First-principles data

HSE06 hybrid DFT run on AlAu2Zn2, (010) film, film thickness ~14 Å, plane indexed on the ordered lattice, Pd replacing the outermost Au atoms (remark: doubtful: the cells may differ in a second way, such as a distortion that only some of them made, so their differences needn't come from the stated change) finished: DOS within ~0.2 eV of E_F = 0.253 states/eV per atom
HSE06 hybrid DFT run on (001)-oriented GeNiTa surface (space group Pnma), 14.2 Å thin film finished: DOS within ~0.2 eV of E_F = 0.464 states/eV per atom
r2SCAN+D3(BJ)-ATM run on (10-10)-oriented Ag3Mg4Pd2 surface (space group P-3m1), 15.6 Å thin film finished: DOS within ~0.2 eV of E_F = 0.361 states/eV per atom
WC run on (111)-oriented Ra2Sn surface (space group Fm-3m), 9.8 Å thin film finished: DOS within ~0.2 eV of E_F = 0.705 states/eV per atom
v2-sregTM run on CeRuSi3 (space group I4mm) finished: DOS within ~0.2 eV of E_F = 0.802 states/eV per atom
DFT-LDA run on (101)-oriented AgAuIn4 surface (space group P4/mmm), 15.1 Å thin film finished: DOS within ~0.2 eV of E_F = 0.437 states/eV per atom
HSE06 hybrid DFT run on (110)-oriented Au3Cu2Ge surface (space group P4/mmm), 8.8 Å thin film (remark: doubtful) finished: DOS within ~0.2 eV of E_F = 0.239 states/eV per atom
DFT (PBEsol) run on LaCoSb2 (space group P4/nmm), (100) surface, 6.5 Å film (remark: doubtful) finished: DOS within ~0.2 eV of E_F = 0.756 states/eV per atom, degree of spin polarisation around E_F = 2.86 %